Simulation summary

The (11-20) surface of Ba4CaTe5 [R-3m] (9.6 Å film) was studied in DFT-HSE06, where its surface energy per unit area equals 0.5 J m-2.

the Ir (11-20) surface [R-3m, #166] (10.8 Å film) was studied in DFT-r2SCAN, where its surface energy per unit area equals 3.0 J m-2.

the vacancy-ordered double perovskite Rb2ZrCl6 (111) surface (11.7 Å film) was studied in r2SCAN+rVV10, where its surface energy per unit area equals 0.2 J m-2.

the Ca3Ni4In4 (001) surface [I-43m, #217] (7.7 Å film) was studied in DFT-HSE06 (remark: doubtful: it includes the strain energy of another functional's geometry), where its surface energy per unit area equals 1.1 J m-2.

Within r2SCAN+SOC, the (100) surface of ScSeS [P-1] (7.4 Å film) (remark: doubtful: it includes the strain energy of another functional's geometry) is found to have a surface energy per unit area of 0.7 J m-2.

the NbRu3Ge2 (101) surface [P4/mmm, #123] (11.4 Å film) was studied in optB88-vdW (remark: doubtful: it includes the strain energy of another functional's geometry), where its surface energy per unit area equals 1.9 J m-2.

Within MACE-MPA-0 (machine-learned potential), the Pu2Ni2Sn (100) surface [P4/mbm, #127] (10.6 Å film) (remark: not the ground state) is found to have a surface energy per unit area of 1.2 J m-2.

Within DFT-PBEsol, the MgFeIr2 (110) surface [Fm-3m, #225] (8.5 Å film) is found to have a surface energy per unit area of 2.1 J m-2.